We ran HSE06 on an O vacancy near the interface of amorphous Al2O3 on amorphous SiO2 (2.1 Å into the amorphous Al2O3 from interface 2, at a site bonded to 3 Al) (remark: one site in one model; a metastable level; includes a wider rearrangement of the stack; not converged with the cell's size; a lower structure may be missing; this method missed its lab check) and found that its +2/+1 CTL referenced to the VBM of amorphous Al2O3 is 3.72 eV, its conduction band minimum of amorphous Al2O3 minus the (+2/+1) charge transition level is 1.72 eV, its +2/+1 CTL referenced to the VBM of amorphous SiO2 is 4.20 eV and its conduction band minimum of amorphous SiO2 minus the (+2/+1) charge transition level is 3.27 eV.